{"formula": "Ir(111) surface, no adsorbates or surface termination groups", "case": "reaction TaCl5 → TaCl4* + Cl* (dissociative adsorption), periodic surface cell, 1.02 nm²", "xc": "r²SCAN+rVV10", "transition-state interatomic distance of the Ta–Cl bond broken in the reaction [angstrom]": 3.28, "lower bound on the size of the imaginary frequency along the reaction coordinate at the TS [cm⁻¹]": 89}
{"formula": "Ta(110) with 3.3 Cl per nm² on its terrace", "case": "etch step *TaO + *Cl → TaOCl(g) (the Ta is an adatom, and takes Cl from the terrace), 1.23 nm² cell", "xc": "r²SCAN+rVV10", "tantalum-chlorine distance in the transition-state geometry, for the bond that forms [angstrom]": 3.23, "Ta-Cl distance at the transition state, a bond that the reaction breaks, shorter of two [angstrom]": 2.61, "Ta-Cl distance at the transition state, a bond that the reaction breaks, longer of two [angstrom]": 4.11, "lower bound on the barrier's imaginary frequency along the reaction coordinate at the transition state [cm⁻¹]": 42}